{"compound": "an In vacancy near the interface of amorphous Al2O3 on amorphous In3GaZn2O8", "system": "2.3 Å into the amorphous In3GaZn2O8 from interface 1", "method": "HISS", "remark": "one site in one model; shallow levels aren't counted; the defect moves or rebonds away from this site; includes a wider rearrangement of the stack", "stable charge state q at E_F = E_V (amorphous In3GaZn2O8) [e]": 2, "stable charge state at the CBM of amorphous In3GaZn2O8 [e]": -3}
{"compound": "interstitial O near the interface of amorphous HfO2 on amorphous In3GaZn2O8", "system": "1.0 Å into the amorphous HfO2 from interface 1, bonded to 1 In + 2 O at charge +2, bonded to 1 Hf + 1 In + 1 Zn at charge -2", "method": "HISS", "remark": "one site in one model; shallow levels aren't counted", "stable charge state q at E_F = E_V (amorphous In3GaZn2O8) [e]": 1, "stable charge state at the CBM of amorphous In3GaZn2O8 [e]": -2}